β-Ga2O3 (space group C2/m, no. 12), cadmium replacing gallium (Cd_Ga), octahedrally coordinated Ga site, charge state -1, 1×10²⁰ defects per cm³, relaxation time approximation at 300 K, excluding scattering by free carriers by r2SCAN + T-matrix and Boltzmann transport (remark: this method missed its lab check on dopants that give free carriers; the defect's scattering is probably a little low) => cut-off frequency below which phonon modes account for 50% of the lattice heat conduction 2.0 THz, cutoff phonon mean free path for 50% accumulation of κ_lat 75 nm